compound  symmetry  case  theory  remark  result
gaseous (cyclopentadienyl)tris(dimethylamido)hafnium (HfCp(NMe2)3)  -  Hf atom (bonded to 3 N and 5 C), isolated molecule  HSE06 ΔSCF on r²SCAN+rVV10 geometries  its lab check passed, but lacked some of these elements; less sure for a transition metal in a compound  shift in Hf 4f7/2 core ionisation energy relative to hafnium attached to 4 Cl in HfCl$_{4}$ gas -3.88 eV
oxidation by aqueous peracetic acid (PAA) of the Si-H bond in silicon modeled as a Si(SiH$_{3}$)$_{2}$(OH)-H cluster  -  3 extra explicit H2O, [etchant] = 1 M, multistep oxidation pathway  ωB97M-V/C-PCM//B3LYP-D4  this method missed its lab check; the change with temperature is unreliable  common logarithm of the transition-state theory (TST) rate per bond per second in 1 molar etchant at 80 °C -4.3
regular Si-Si bond with added S near the interface of nitrided SiO2 on Si(001)  -  located in Si, interface 1 at a distance of 1.2 Å  HSE06 hybrid DFT  one site in one model; shallow levels aren't counted  stable charge state throughout the Si band gap 0.00 e
amorphous SiO2 with 4.1 OH per nm²  -  reaction OH* + iPrOH → OiPr* + H2O (iPrOH = isopropanol), 1.45 nm² cell, gas at 10 Pa  transition-state theory on rev-vdW-DF2//r²SCAN+rVV10  this method missed its lab check on sticking probabilities; one patch of a glass that a learned potential made; the slab has a lower form  log10(r$_{net}$ / s⁻¹) per site at 150 °C, competing reactions neglected -5.3; log10(r$_{net}$ / s⁻¹) per site at 250 °C, competing reactions neglected -4.6; log10(r$_{net}$ / s⁻¹) per site at 350 °C, competing reactions neglected -4.1; log10(r$_{net}$ / s⁻¹) per site at 450 °C, competing reactions neglected -3.7
melt-quenched amorphous InGaZnO$_{4}$ (quench rate 3 K/ps)  -  O atom (neighbours Zn at 2.10 Å (which has 4 O), In at 2.15 Å (6 O), In at 2.18 Å (6 O), In at 2.32 Å (6 O); 2.55 Å from the defect) at interstitial H (charge -1; as H on metal; nearest metals Zn at 1.8 Å, In at 2.0 Å, Zn at 2.1 Å, Ga at 3.1 Å and Ga at 3.4 Å)  r2SCAN meta-GGA  such values missed their lab check; a learned potential made the glass; usually not the lowest form at this charge; includes a lasting rearrangement of the glass  C_Q(¹⁷O) 2.01 MHz; electric-field-gradient (EFG) asymmetry η 0.70
the Σ37 (743)[-111] symmetric tilt grain boundary in fcc Al  -  -  r²SCAN + Landauer transport  this method missed its lab check  area-specific resistance 0.352 fΩ m²; mean electron reflectivity 33.2 %; Landauer conductance per unit area 0.9427 ×10¹⁵ S/m²
Si(OEt)4 adsorbed on Ir(111), with a quarter layer of O in fcc hollows (2×2)  -  molecular adsorption, coverage 0.98 nm⁻²  r²SCAN+rVV10  at best metastable, as a reacted form is lower in r2SCAN+rVV10  substrate deformation energy E$_{def}$,sub 0.02 eV; adsorbate deformation energy 0.27 eV; ΔE$_{int}$ of the deformed adsorbate and slab -1.76 eV; adsorption energy contribution from nonlocal vdW correlation -1.04 eV
otherwise H-terminated Si(001)-(2×1) with nonrebonded SB steps  -  reaction SiH3CH3(g) → SiH3* + CH3* (dissociative adsorption) at two neighbouring atoms of a step's edge (bare Si and bare Si), 4.73 nm² slab cell  r²SCAN+rVV10  -  d_Si-Si (new bond, final state) 2.35 Å; bond distance of the new C-Si bond in the product state 1.89 Å
the gas-phase reaction SnMe3(GeH3) → SnMe3 + GeH3  -  -  a collision-limit estimate on ωB97M(2)//PBE0-D3(BJ)  not checked against measurements  upper-bound log10 k(p→∞) at 200 °C, with k in s⁻¹ -12.2; upper-bound log10 k(p→∞) at 300 °C, with k in s⁻¹ -6.9; upper-bound log10 k(p→∞) at 400 °C, with k in s⁻¹ -3.2
the gas-phase reaction WOI3 → WI3 + O  -  -  RPBE//PBE0-D3(BJ)  not checked against measurements  heat of reaction, ΔH, at 298 K 691.2 kJ/mol
c-CH$_{2}$CH$_{2}$CHCHCH adsorbed on HfSi(210) with Si termination (cell axes b < c < a)  -  -  rev-vdW-DF2  -  nearest-neighbour C_ads–Hf_surf distance 2.39 Å; nearest-neighbour H_ads–Hf_surf distance 2.31 Å; nearest-neighbour C_ads–Si_surf distance 1.95 Å; maximum C-C bond length within the adsorbate 1.55 Å
gas-phase reaction Lu(NEtMe)3 → Lu(NHMe)(NEtMe)2 + C2H4  -  -  CCSD(T)//PBE0-D3(BJ)  not checked against measurements  ΔrH(298 K) 81.6 kJ/mol
4H-SiC  -  point defect Zn$_{\mathrm{C}}$, 4H polytype, neutral defect on the hexagonal C site with 2 unpaired electrons  HSE06 hybrid DFT  its small supercell probably lowers the symmetry; from a small supercell, whose images affect the defect strongly  minimum principal value of the onsite force-constant tensor Φ$_{ii}$ of the zinc atom 15.3 eV/Å²; on-site force constant of Zn along the intermediate principal axis 15.4 eV/Å²; largest eigenvalue of the on-site force-constant matrix of Zn 22.8 eV/Å²
clean (0001) surface of ruthenium  -  C atom (bonded to 2 H and 2 C; one of 2 alike) of intact adsorbed (benzene)(1,3-cyclohexadiene)ruthenium, adsorption density 0.99 nm⁻²  r²SCAN+rVV10  partly dissociated, with a bond stretched by over 18%; at best metastable, as a reacted form is lower  smallest bonded C–H distance 1.09 Å; max. C-H bond distance 1.10 Å; shortest C–C bond 1.52 Å; length of the longest carbon–carbon bond 1.53 Å; vertical offset Δz from the highest non-H atom of the pre-adsorption surface 4.4 Å
the gas-phase reaction [Be(NEtMe)2]2 → 2 Be(NEtMe)2  -  -  a collision-limit estimate on r²SCAN-D4//PBE0-D3(BJ)  not checked against measurements  upper-bound log10 k(p→∞) at 200 °C, with k in s⁻¹ -2.3; upper-bound log10 k(p→∞) at 300 °C, with k in s⁻¹ 1.8; upper-bound log10 k(p→∞) at 400 °C, with k in s⁻¹ 4.6
Ti2CN  I41/amd  Ag on Ti's site, an ordered alloy  PBEsol on r²SCAN geometries  not checked against measurements  defect formation energy of dissolved Ag, chemical potentials fixed by bulk Ag and bulk Ti 7.40 eV
non-crystalline In-Zn oxide of metal composition In:Zn = 2:1  -  O atom (bonded to 3 In and 1 Zn at 1.95 to 2.55 Å), defect-free, melt-quenched sample 2  r2SCAN meta-GGA  such values missed their lab check; a learned potential made the glass  C_Q(¹⁷O) 2.52 MHz; electric-field-gradient (EFG) asymmetry η 0.81
gas-phase reaction Ni(CO)3(SMe2) → Ni(CO)3 + Me2S  -  -  ωB97M(2)//PBE0-D3(BJ)  this method missed its lab check  bond strength as the dissociation enthalpy at T = 298 K 123.8 kJ/mol
[TiF$_{3}$(H$_{2}$O)$_{3}$]⁺ + F⁻ ⇌ [TiF$_{4}$(H$_{2}$O)$_{2}$] + H$_{2}$O in water  -  -  ωB97M-V/SMD//B3LYP-D4 with 12 explicit outer waters plus a DLPNO-CCSD(T) correction found without them  the same calculation in ωB97M-V/SMD missed its lab check; the method's mean absolute error on like measurements is 2.3 log units  log₁₀ K$_{bind}$ (25 °C) 8.7
hydrogenated silicon nitride glass (SiN:H, H atomic fraction 20%) represented by Si$_{44}$N$_{62}$H$_{26}$  -  one HF molecule  transition-state theory on r²SCAN+rVV10  not checked against measurements; the glass is a bond-switching model; may hold only below about 10^-1 Pa; for the intact gas, which may also react with the glass; may be too low, as a cell with no path isn't counted; uncertain by an order of magnitude or more; a real film may be far more permeable; in some cells one of the path's saddles is unconfirmed, so the barrier may be too low  log10 of the permeability coefficient in mol/(m·s·Pa) at infinite dilution and 25 °C, median over 3 simulation cells -18.8
single gas-phase pair of neutral Ge and Os atoms  -  lowest state found, referenced to the free atoms  scalar-relativistic ωB97M-V  not checked against measurements; lacks spin-orbit coupling, which matters here  interaction energy ΔE$_{int}$ at 1 Å 181.9 eV; interaction energy ΔE$_{int}$ at 1.1 Å 114.0 eV; interaction energy ΔE$_{int}$ at 1.2 Å 71.95 eV; interaction energy ΔE$_{int}$ at 1.3 Å 45.24 eV; interaction energy ΔE$_{int}$ at 1.4 Å 27.67 eV; interaction energy ΔE$_{int}$ at 1.5 Å 15.97 eV
vacuum-separated ZrO$_{2}$ (001) slab containing 6 cation planes and constructed from the tetragonal structure (space group P42/nmc)  -  indices for (a, b, c) = (3.6, 3.6, 5.2) Å, 2 HF(ads) per 26 Å² on each side  LDA on r²SCAN+rVV10 geometries  not checked against measurements; it may have no barrier to the lower form; sensitive to the arrangement of H; only metastable  abs(E$_{vac}$(top face) − E$_{vac}$(bottom face)) 0.01 eV
Pca2₁ ZrO$_{2}$ with 6.25% Si on the cation sites  -  0 GPa, Zr$_{30}$Si$_{2}$O$_{64}$ quasirandom supercell, single configuration  r²SCAN+rVV10  -  effective coordination number around Si 4.8; average first-shell bond length of Si 1.736 Å; effective coordination number around Zr 6.4; average first-shell bond length of Zr 2.131 Å; effective coordination number around O 3.0; average first-shell bond length of O 2.083 Å
the gas-phase reaction BiH2Ph → BiH + C6H6  -  -  transition-state theory on PBE0-D3(BJ)  not checked against measurements; the products need a change of spin  log10[k∞(200 °C)/s⁻¹] 0.4; log10[k∞(300 °C)/s⁻¹] 2.6; log10[k∞(400 °C)/s⁻¹] 4.2